DFT results

Formula  Symmetry  System  Theory  Remark  Result
amorphous In-Ga-Zn oxide (In:Ga:Zn = 1:3:2)  -  12 O atoms (those within 4 Å of the defect) at an O vacancy holding one H (charge -1; as H on metal; the missing O was bonded to 2 In, 1 Ga and 1 Zn; nearest metals Ga at 1.8 Å, In at 1.9 Å, Zn at 2.6 Å, In at 3.0 Å and Ga at 3.6 Å)  r2SCAN meta-GGA  not checked against measurements; a learned potential made the glass; it may ionize in a larger cell; metals trap two of the electrons, and in HSE06 such forms are almost never as stable as charge +1; without the cell's charged background, about 0.2 eV higher per unit of positive charge  average defect-induced change in the initial-state O 1s binding energy of the same atoms 0.09 eV
GaSb  #216  shifted (110) antiphase boundary, translated along the interface relative to the ideal geometry  HSE06 on r²SCAN geometries  not checked against measurements  fault energy per unit area 544 mJ/m²
amorphous SiO2 with 4.1 OH per nm²  -  reaction O-[C6H15Si]* + MoCl5 → O-MoCl4* + [C6H15Si]Cl at a full inhibitor layer of (tert-butyl)(dimethylamino)dimethylsilane (bound by SiMe2(tBu)(NMe2) + H* → SiC6H15* + C2H7N; 2.1 per nm²), 1.45 nm² cell, gas at 10 Pa  transition-state theory on r²SCAN+rVV10  not checked against measurements; a higher saddle may lie on the way; one patch of a glass that a learned potential made; the slab has a lower form; with estimated vibrations  log10 of the site-normalized net reaction rate in s⁻¹ at 250 °C, with competing channels neglected -25.3; log10 of the site-normalized net reaction rate in s⁻¹ at 400 °C, with competing channels neglected -20.0; log10 of the site-normalized net reaction rate in s⁻¹ at 550 °C, with competing channels neglected -16.6
t-ZrO₂  -  point defect Mgᵢ  r2SCAN meta-GGA  -  distance between Mg and its nearest neighbor O in the +2 charge state 1.99 angstrom; distance between Mg and its nearest neighbor O in the +1 charge state 1.97 angstrom
an adlayer of chd on Al-terminated RuAl(100)  -  1.61 nm² cell, chd: 1,3-cyclohexadiene  RPBE//rev-vdW-DF2  not checked against measurements; a forced packing, past saturation  average binding energy per adsorbate at 3.1 per nm², with negative meaning bound -0.02 eV; average binding energy per adsorbate at 4.3 per nm², with negative meaning bound 0.95 eV; average binding energy per adsorbate at 5.0 per nm², with negative meaning bound 1.46 eV; average binding energy per adsorbate at 5.6 per nm², with negative meaning bound 2.07 eV
antipolar Pbca HfO₂ (201) slab in vacuum (12 cation layers)  -  hkl relative to a 10.0 Å × 5.2 Å × 5.0 Å cell, unpassivated  r²SCAN+rVV10  not checked against measurements  ⟨q_Bader⟩ of cations in cation layer 1 (surface layer = 1, average of both faces) 2.58 e; ⟨q_Bader⟩ of cations in cation layer 2 (surface layer = 1, average of both faces) 2.65 e; ⟨q_Bader⟩ of cations in cation layer 3 (surface layer = 1, average of both faces) 2.66 e; ⟨q_Bader⟩ of cations in cation layer 4 (surface layer = 1, average of both faces) 2.66 e; ⟨q_Bader⟩ of cations in cation layer 5 (surface layer = 1, average of both faces) 2.66 e; ⟨q_Bader⟩ of cations in cation layer 6 (surface layer = 1, average of both faces) 2.66 e
anatase-type TiO₂ with Ti-site co-doping by 1 Sr and 2 Ta per 8 formula units  -  lowest-energy configuration found, zero stress, space group P1, axes of the ideal anatase cell with a ≤ b  DFT-LDA  not checked against measurements  lattice parameter a 3.737 angstrom; unit-cell dimension b 3.775 angstrom; cell parameter along the c axis 10.495 angstrom; V_f.u. 36.99 Å3; max. cell-angle deviation from 90° 1.6 degrees
otherwise hydrogen-covered germanium (110) face  -  band of the As-H stretch of AsH2 bonded to Ge (2 modes per cell) at the reacting site after the step AsH3(g) → AsH2* + H* (at two bonded surface atoms (bare Ge and bare Ge)), computational cell 1.4 nm² in area  DFT (PBEsol)  not checked against measurements; the product may have lower forms  I_IR per cell (E ⊥ surface) 1.3 km/mol
Zr₉Ni₁₁  #87  cell and coordinates from the r²SCAN meta-GGA  HSE06 hybrid DFT  -  resistivity–mean free path product for transport along a, constant-λ approximation 28.4 ×10⁻¹⁶ Ω m²; product of bulk resistivity and electron mean free path for current along c, with constant mean free path 28.9 ×10⁻¹⁶ Ω m²; constant-mean-free-path ρλ (harmonic mean over the three principal axes) 28.6 ×10⁻¹⁶ Ω m²
W–O bond cleavage in WO₂(OH)-OWO₂OH (a cluster model of WO₃) by HF together with H₃O⁺ in aqueous solution  -  3 additional explicit water molecules, 1 M preassociated etchant, incoming ligand binds to the metal first  r²SCAN-D4/SMD//B3LYP-D4  this method missed its lab check; the change with temperature is unreliable; the metal has fewer neighbors than in many solids, so may react far more easily than its film; the metal may hold too few waters; ωB97M-V's barriers on metals are below measured ones; forms with a further bridge, which can be much lower, were left out  per-bond log10 TST rate (rate in s⁻¹) for 1 M preassociated etchant at T = 80 °C 5.0
a-GaZnO (Ga:Zn = 1:1)  -  Ga atom (bonded to 5 O at 1.90 to 2.03 Å), quenched structure 1, no defects  r2SCAN meta-GGA  such values missed their lab check; a learned potential made the glass  gallium-71 quadrupolar coupling C_Q 7.0 MHz; asymmetry parameter η of the electric field gradient tensor 0.46
gas-phase dissociative ionization e⁻ + NiF(dmamp) → Ni(dmamp) + F⁺ + 2 e⁻  -  dmamp: 1-dimethylamino-2-methyl-2-propoxo  PBE0-D3(BJ)//ωB97X-D3(BJ)  not checked against measurements  thermodynamic threshold energy at 0 K 22.71 eV
wurtzite-structure AlN with 41.7% of its cation sites occupied by Y  -  zero stress, single Al₂₈Y₂₀N₄₈ SQS, monodomain state  DFT-LDA  the same calculation in r2SCAN+rVV10 missed its lab check  piezoelectric coefficient d33 31.6 pm/V; piezoelectric coefficient d31 -13.3 pm/V; piezoelectric coefficient d15 -6.1 pm/V; film piezoelectric modulus d33,f under substrate clamping, along c 13.38 pm/V
amorphous InGaZnO4  -  O atom (bonded to 1 In, 1 Ga and 1 Zn; 3.41 Å from the defect) at an O vacancy (charge 0; the missing O was bonded to 1 In, 1 Ga and 1 Zn; nearest metals Zn at 1.7 Å, Ga at 1.7 Å, In at 2.5 Å, Ga at 2.6 Å and In at 2.9 Å)  LAK on r²SCAN geometries  such values missed their lab check; a learned potential made the glass; includes a lasting rearrangement of the glass  ¹⁷O QCC (C_Q) -2.49 MHz
Co/Si-terminated CoSi(100) with adsorbed CH₃C(CH₂)NCCHN  -  -  rev-vdW-DF2  this method missed its lab check  formation energy E_f with respect to gaseous CH₄, NH₃ and H₂ 5.62 eV
lone Au adatom on otherwise adsorbate-free α-Al₂O₃(0001)  -  -  rev-vdW-DF2  the same calculation in r2SCAN+rVV10 missed its lab check on metal adatoms  E_ads (vs. isolated atom, negative = bound) -1.015 eV